First-principles data

r2SCAN+rVV10 predicts that a surface Ru atom (bonded to H and 9 Ru, and to B of the adsorbate; level with the adsorbate-free surface's top heavy atom; one of 3 alike) beside the adsorbed product of the step BH3 → BH2* + H* on bare Ru(0001) (coverage 0.99 per nm²) (remark: the product may have lower forms) has a bond length Ru-H of 1.82 Å, a shortest bond length Ru-Ru of 2.58 Å, a longest bond length Ru-Ru of 2.84 Å and a bond length Ru-B (to the adsorbate) of 2.06 Å.